Calculated properties

Q: What does r2SCAN give for tetragonal Y8Ge5Te in I-4?
A: The worst-axis ρ0λ is 56.9 ×10⁻¹⁶ Ω m² and the spin polarisation of the current is 90 %.

Q: What does r2SCAN give for MnPd4Te in C2/m?
A: The average QTAIM charge of Mn is 0.95 e, the average QTAIM charge of Pd is -0.29 e and the average QTAIM charge of Te is 0.21 e.

Task: estimate the HSE06 result for triclinic C28H20Cl6FeN4 in P-1.
Answer: calculated lowest direct bandgap 3.14 eV and calculated Eg (with SOC) 3.09 eV

Q: What does r2SCAN give for ScPd4Ga in C2/m?
A: The elastic stiffness constant C44 is 63.4 GPa, the elastic stiffness constant C55 is 41.8 GPa, the elastic stiffness constant C66 is 68.5 GPa, the elastic stiffness constant C15 is -0.4 GPa, the elastic stiffness constant C25 is 7.4 GPa and the elastic stiffness constant C35 is -11.5 GPa.

Task: estimate the r2SCAN result for monoclinic Ba2UBe2P4 in C2/m.
Answer: DOS at the Fermi level (SOC included) 0.20 per eV per atom

Q: What does r²SCAN+rVV10 give for AgSn4Te5 in I4/mmm?
A: The closest Sn–Te contact distance is 2.99 Å and the closest Ag–Te contact distance is 3.02 Å.

Task: estimate the r2SCAN result for tetragonal YbMn4Al8 in I4/mmm.
Answer: number of 5d electrons per ytterbium atom in filled states 2.3, centroid of the occupied Yb 5d PDOS (EF = 0) -3.05 eV, number of 4f electrons per ytterbium atom in filled states 13.7, centroid of the occupied Yb 4f PDOS (EF = 0) -0.34 eV, number of 3d electrons per manganese atom in filled states 5.8 and centroid of the occupied Mn 3d PDOS (EF = 0) -2.36 eV

Task: estimate the r2SCAN result for orthorhombic Ba3Mg3Ag2 in Pnma.
Answer: avg. Bader vol. (Ba) 34.6 Å3, avg. Bader vol. (Mg) 24.8 Å3 and avg. Bader vol. (Ag) 47.3 Å3